Calculated properties

With DFT (r2SCAN), we obtain for interstitial H next to interstitial O in β-Si3N4 in P63/m (charge +1) a Q_N (Bader, single atom at r = 2.8 Å from the defect centre) of -2.30 e, a Q_Si (Bader, single atom at r = 2.8 Å from the defect centre) of 3.09 e, a Q_N (Bader, single atom at r = 2.9 Å from the defect centre) of -2.30 e, a Q_Si (Bader, single atom at r = 2.9 Å from the defect centre) of 3.08 e, a Q_Si (Bader, single atom at r = 3.0 Å from the defect centre) of 3.06 e and a Q_N (Bader, single atom at r = 3.0 Å from the defect centre) of -2.29 e.